[r2SCAN] monoclinic OSc2Se2 (C2/m): magnetic moment = 0.00 μ_B/atom
[r2SCAN+rVV10] film of cubic SrPd2(111) on trigonal PtSe2(0001): work of interfacial separation = 1.37 J/m2, smallest cross-interface atomic separation = 2.33 angstrom, work function difference (SrPd2 minus PtSe2) = -2.09 eV
[r2SCAN+rVV10 with HSE06 band edges] P4/nmm WO3(001) on P-421m AgYTe2(001): hole barrier from WO3 into AgYTe2 = -2.10 eV, electron barrier from AgYTe2 into WO3 = -1.88 eV
[r2SCAN+rVV10 with HSE06 band edges] tetragonal CoPt(100) on a cubic LaAlO3(110) substrate (remark: this method failed a lab check: a barrier's change between two metals on one substrate): barrier height Φ_Bn = 1.46 eV, barrier height Φ_Bp = 3.41 eV
[r2SCAN+rVV10 with HSE06 band edges] rutile IrO2(100) on a TiO2(110) (P4_2/mnm) substrate, fit 2 (remark: this method failed a lab check: a barrier's change between two metals on one substrate): barrier height Φ_Bn = 0.620 eV, barrier height Φ_Bp = 2.75 eV
[r2SCAN+rVV10 with HSE06 band edges] PbFCl-type NdSF(001)/tetragonal WO3(001) heterojunction (remark: 4f levels left out): hole barrier from NdSF into WO3 = 2.10 eV, electron barrier from WO3 into NdSF = 2.49 eV
[r2SCAN+rVV10] film of cubic AgBr(110) on tetragonal CuGaSe2(110): work of interfacial separation = 0.688 J/m2, smallest cross-interface atomic separation = 2.54 angstrom, interfacial dipole energy = 0.00609 eV
[r2SCAN+rVV10] film of hexagonal Mg(10-10) on cubic BN(110) (remark: this method failed a lab check: work of separation): work of interfacial separation = 0.760 J/m2
[r2SCAN] rock-salt TiC (Fm-3m), species: Zn: energy given off on taking up solid Zn = 0.00 eV per Zn atom, weight gain in the first step of zinc uptake = 0.0 %
[r2SCAN+rVV10 with HSE06 band edges] cubic BP(110)/cubic AlAs(110) heterojunction: hole barrier from BP into AlAs = 0.448 eV, electron barrier from AlAs into BP = 0.418 eV
[r2SCAN+rVV10] film of fcc Cu(110) on monoclinic As2Se3(010) (remark: this method failed a lab check: work of separation): work of interfacial separation = 1.34 J/m2
[r2SCAN+rVV10 with HSE06 band edges] tetragonal BaSe3(001)/tetragonal Cu2ZnGeS4(001) heterojunction: hole barrier from BaSe3 into Cu2ZnGeS4 = -0.972 eV, electron barrier from Cu2ZnGeS4 into BaSe3 = -0.776 eV
[r2SCAN+rVV10 with HSE06 band edges] P41212 TeO2(101) on P4/nmm PrOBr(001) (remark: 4f levels left out): hole barrier from TeO2 into PrOBr = 0.654 eV, electron barrier from PrOBr into TeO2 = -0.600 eV
[r2SCAN] triclinic BiO5PbV (P-1): D_calc = 7.03 g/cm3, energy above the lowest-energy combination of other phases = -9 meV per atom, E_coh = 4.94 eV atom⁻¹
[r2SCAN+rVV10] film of α-BiNbO4(010) on rhombohedral MgB9N(0001): work of interfacial separation = 1.81 J/m2, smallest cross-interface atomic separation = 1.45 angstrom, interfacial dipole energy = -2.18 eV
[r2SCAN+rVV10 with HSE06 band edges] tetragonal Sr4P2O(001)/cubic CaO(100) heterojunction: hole barrier from Sr4P2O into CaO = 2.49 eV, electron barrier from CaO into Sr4P2O = -0.915 eV
[r2SCAN+rVV10 with HSE06 band edges] face-centered cubic Ag(100) on a trigonal Rb2PtC2(10-10) substrate (remark: this method failed a lab check: a barrier's change between two metals on one substrate): barrier height Φ_Bn = 1.36 eV, barrier height Φ_Bp = 0.124 eV
[r2SCAN+rVV10] I41/amd Sn(100) on Fm-3m Al(100), fit 4: work of interfacial separation = 1.37 J/m2, smallest cross-interface atomic separation = 2.88 angstrom, work function difference (Sn minus Al) = -0.0976 eV
[r2SCAN+rVV10] P3121 GeO2(10-11) on C2/c LiTa3O8(110): work of interfacial separation = 0.900 J/m2, smallest cross-interface atomic separation = 1.75 angstrom, interfacial dipole energy = -1.01 eV
[r2SCAN+rVV10] film of fluorite-type PrH2(111) on α-W(111): work of interfacial separation = 2.44 J/m2, smallest cross-interface atomic separation = 1.88 angstrom, work function difference (PrH2 minus W) = -1.32 eV
[r2SCAN+rVV10] R-3m SrSn2As2(0001) on Pca21 ZrO2(100): smallest cross-interface atomic separation = 2.98 angstrom, interfacial dipole energy = -0.577 eV
[r2SCAN+rVV10] P-3m1 Nd2O3(0001) on P63/mmc MoTe2(0001): work of interfacial separation = 0.393 J/m2, smallest cross-interface atomic separation = 3.23 angstrom, interfacial dipole energy = -0.101 eV
[r2SCAN+rVV10] film of cubic YB12(100) on cubic ZnS(100), fit 2 (remark: this method failed a lab check: work of separation): work of interfacial separation = 1.41 J/m2
[r2SCAN+rVV10 with HSE06 band edges] cubic PbS(100)/cubic K2PdCl6(100) heterojunction: hole barrier from PbS into K2PdCl6 = 2.12 eV, electron barrier from K2PdCl6 into PbS = 0.423 eV
[r2SCAN+rVV10] film of orthorhombic KAuO2(010) on monoclinic Al2O3(100): work of interfacial separation = 0.303 J/m2, smallest cross-interface atomic separation = 2.92 angstrom, interfacial dipole energy = -0.503 eV
[r2SCAN+rVV10 with HSE06 band edges] perovskite YCrO3(001)/cubic SrTiO3(110) heterojunction: hole barrier from YCrO3 into SrTiO3 = 0.957 eV, electron barrier from SrTiO3 into YCrO3 = 2.05 eV
[r2SCAN+rVV10] film of benitoite-type BaTiSi3O9(0001) on orthorhombic BaPdS2(010): work of interfacial separation = 1.05 J/m2, smallest cross-interface atomic separation = 2.19 angstrom, interfacial dipole energy = 1.78 eV
[r2SCAN+rVV10] film of orthorhombic Ca3GeO(110) on hexagonal WSe2(0001): work of interfacial separation = 0.555 J/m2, smallest cross-interface atomic separation = 3.07 angstrom, interfacial dipole energy = -1.18 eV
[r2SCAN+rVV10 with HSE06 band edges] fcc Cu(110) on a rhombohedral CaUO4(10-11) substrate (remark: this method failed a lab check: a barrier's change between two metals on one substrate): barrier height Φ_Bn = 0.593 eV, barrier height Φ_Bp = 2.99 eV
[r2SCAN+rVV10] film of α-W(110) on cubic ZnAl2O4(110): smallest cross-interface atomic separation = 2.14 angstrom, interfacial dipole energy = -0.0361 eV
[r2SCAN] C49 titanium disilicide (Cmcm): D_calc = 4.07 g/cm3, energy above the lowest-energy combination of other phases = -16 meV per atom, E_coh = 5.22 eV atom⁻¹, density of states at the Fermi level = 0.24 per eV per atom [experiment: density = 3.9 g/cm³ (C49)]
[r2SCAN+rVV10] film of fcc Pt(111) on NaCl-type LaBi(100): work of interfacial separation = 2.70 J/m2, smallest cross-interface atomic separation = 2.77 angstrom, work function difference (Pt minus LaBi) = 2.04 eV